DFT results

At the LDA level, BaSrZr2O6 (barium strontium zirconium oxide) (space group R3m, No. 160) shows a directionally averaged hole effective mass (harmonic mean) of 1.264 m_0.
At the PBEsol level, Ga4I7 (gallium iodide) (space group R-3m, No. 166) shows a directionally averaged hole effective mass (harmonic mean) of 0.945 m_0.
At the GFN1-xTB (tight binding) level, ordered WS1.75Se0.25 (space group P3m1, No. 156) (at 1 GPa) shows a directionally averaged hole effective mass (harmonic mean) of 0.709 m_0.
At the PBEsol level, LaSc2YO6 (lanthanum scandium yttrium oxide) (space group R32, No. 155) shows a directionally averaged hole effective mass (harmonic mean) of 0.793 m_0.